When monoclinic Au4GaSn in C2/m, #12 is calculated with DFT (r2SCAN), the plasma energy ħω_p is 7.53 eV, the rms Fermi velocity ⟨v_F²⟩^(1/2) is 10.7 ×10⁵ m/s, the ρ0 × λ is 9.73 ×10⁻¹⁶ Ω m², the smallest intraband plasma frequency is 6.13 eV, the highest plasma frequency ωp in any direction is 8.44 eV and the product of resistivity and electron mean free path along the most favourable axis is 8.20 ×10⁻¹⁶ Ω m².